Formula, Space group, Theory, Result
trigonal GeMoO6Pa, "P-31c, no. 163", r²SCAN+U, volume 12.0 A^3/atom
monoclinic Ag2Ni2O6Sb, "C2/m, no. 12", r²SCAN+U, Sb 5p orbital occupancy per atom 1.0; occupied Sb 5p band center relative to the Fermi level -5.44 eV; O 2p orbital occupancy per atom 5.1; occupied O 2p band center relative to the Fermi level -3.58 eV
La2NpHfN4, P2/m, DFT (r2SCAN), Np spin moment magnitude (with SOC) 2.45 μ_B
Fe3PtN, Pm-3m, DFT (r2SCAN), elastic constant C11 331 GPa; elastic constant C12 161 GPa; elastic constant C44 65.9 GPa